Simulation summary

[r2SCAN+rVV10] monoclinic ZrO₂, space group P21/c, with Si on 6.25% and Ce on 6.25% of cation sites, zero external stress, random alloy modelled by one Zr₂₈Si₂Ce₂O₆₄ SQS (remark: the monoclinic phase is strongly distorted): mean bond length at Ce sites = 2.256 Å